Calculated properties

At the PET-OMAD-S (machine-learned potential) level, GaN [Cmc2$_{1}$, orthorhombic] shows a bulk modulus of 182 GPa. When GaN (hexagonal) is measured, the bulk modulus is 210 GPa (derived from measured elastic constants, Brillouin scattering).
At the AM05 level, Sr$_{3}$InO [Pm-3m, cubic] shows a bulk modulus of 41 GPa.
At the PET-OMat-S+D3(BJ) (machine-learned potential) level, Ga2S2BrI [Pmm2] shows a bulk modulus of 25 GPa.
At the DFT-PBEsol level, CsSnTe$_{2}$S [P1, triclinic] shows a bulk modulus of 15 GPa.
At the r²SCAN+rVV10 level, Sn$_{2}$TiS$_{6}$ [C2/m, monoclinic] shows a bulk modulus of 36 GPa.
At the PET-OMat-S (machine-learned potential) level, Sc3Tl2InTe6 [C2/m] shows a bulk modulus of 32 GPa.
According to DFT-HSE06, TiAgCu [I4mm, tetragonal] has a bulk modulus of 122 GPa.
According to DFT-HSE06, PtBiTe [Pmn21] has a bulk modulus of 96 GPa.
According to DFT (LDA), KZnSb [P4/nmm, tetragonal] has a bulk modulus of 31 GPa.
According to DFT-r2SCAN, LiAuS [Cmcm, orthorhombic] (remark: doubtful: it relaxed to a cell whose proportions differ from the given one's by over 8%) has a bulk modulus of 25 GPa.
According to DFT (LDA), Cs$_{2}$TeN$_{2}$ [R-3m, rhombohedral] has a bulk modulus of 16 GPa.
According to SevenNet-0 (machine-learned potential), BaBi2S3O3 [Cm] has a bulk modulus of 46 GPa.
According to DFT-PBEsol, SrIrRhO$_{6}$ [P312, trigonal] has a bulk modulus of 96 GPa.
At the MACE-MPA-0 (machine-learned potential) level, Ba$_{2}$SrLu$_{4}$O$_{9}$ [R3, rhombohedral] shows a bulk modulus of 113 GPa.
At the DFT-PBEsol level, CsVP$_{2}$ [Fd-3m, cubic] shows a bulk modulus of 48 GPa.
At the MACE-MPA-0 (machine-learned potential) level, Au2PdSn [I-4m2] shows a bulk modulus of 109 GPa.
At the DFT-PBEsol level, Ta$_{3}$Nb$_{3}$MoW$_{2}$Mn$_{3}$ [Imm2, orthorhombic] shows a bulk modulus of 244 GPa.
According to PET-OMAD-S (machine-learned potential), MgZnHg$_{2}$S$_{4}$ [I-42m, tetragonal] has a bulk modulus of 62 GPa.
According to PET-MAD-S 1.6 (machine-learned potential), BaSrMoWO$_{8}$ [I-4m2, tetragonal] has a bulk modulus of 62 GPa.
According to DFT-PBEsol, HfCdZn [P4/nmm, tetragonal] has a bulk modulus of 93 GPa.
According to DFT-PBEsol, SrGa$_{2}$SiN$_{4}$ [I-42m, tetragonal] has a bulk modulus of 147 GPa.
At the DFT-HSE06 level, NiAuIn [F-43m, cubic] shows a bulk modulus of 107 GPa.
According to DFT-PBEsol, TaPdGe [P6$_{3}$mc, hexagonal] has a bulk modulus of 185 GPa.
At the DFT-PBEsol level, AgHTe [P2$_{1}$/m, monoclinic] shows a bulk modulus of 28 GPa.
At the PET-MAD-S 1.6 (machine-learned potential) level, TaNb2Mo3 [P4/mmm] shows a bulk modulus of 161 GPa.
According to DFT-PBEsol, LiTiCu$_{4}$ [F-43m, cubic] has a bulk modulus of 124 GPa.
According to DFT-PBEsol, Zn$_{2}$Cd$_{4}$SeTe$_{5}$ [P3m1, trigonal] has a bulk modulus of 45 GPa.
At the DFT-PBEsol level, Sr3BiBr3 [Pm-3m] shows a bulk modulus of 27 GPa.
According to DFT-PBEsol, zinc-blende GaSb [F-43m, cubic] (at 4 GPa) has a bulk modulus of 71 GPa. In experiments on GaSb (F-43m) at ambient pressure, the bulk modulus is 57.92 GPa.
At the DFT-PBEsol level, CuGa$_{2}$AsSeS [C222$_{1}$, orthorhombic] shows a bulk modulus of 74 GPa.
At the DFT-PBEsol level, FrCsRb$_{2}$Pt$_{2}$H$_{4}$ [Amm2, orthorhombic] shows a bulk modulus of 16 GPa.
At the DFT-PBEsol level, TiNb$_{2}$CoIr$_{2}$Al$_{6}$ [Cmmm, orthorhombic] shows a bulk modulus of 174 GPa.